Simulation summary

We ran PBE+U on AlCu2O4Sc (C2/m) (on the lattice of Cu2InAlO4) (remark: doubtful) and found that its harmonic mean of the directional hole effective masses is 4.292 m0. We ran DFT-LDA on C3Si2Sn (I-4m2) (-2.4% biaxial strain in the (001) plane) (remark: doubtful) and found that its harmonic mean of the directional hole effective masses is 0.478 m0. When ordered HgBr0.5I0.5 (I4mm) (+2% biaxial strain in the (110) plane) is calculated with r²SCAN, the harmonic mean of the directional hole effective masses is 1.093 m0, the E(ε) − E(0) is 5.024 meV/atom and the mean in-plane normal stress in the tension-positive convention is 1.093 GPa. When titanium(IV) oxide-II (+0.8% uniaxial strain along [001]) is calculated with optB88-vdW, the harmonic mean of the directional hole effective masses is 1.097 m0, the E(ε) − E(0) is 0.537 meV/atom and the axial stress under uniaxial loading (tensile positive) is 2.070 GPa. Experimentally, unstrained TiO2 (anatase, I41/amd) has a hole mass of 0.8 m_e.